Simulation summary

Task: estimate the SevenNet-0 (machine-learned potential) result for Mn2PAs in Pmc2_1 (-1.5% biaxial strain in the (001) plane).
Answer: atomic volume 12.8 Å³/atom

Q: What does PET-OMat-S (machine-learned potential) give for zinc-blende manganese mononitride (+2% biaxial strain in the (110) plane) (remark: without LO-TO splitting)?
A: The maximum zone-center phonon frequency (no LO-TO splitting) is 555 cm-1.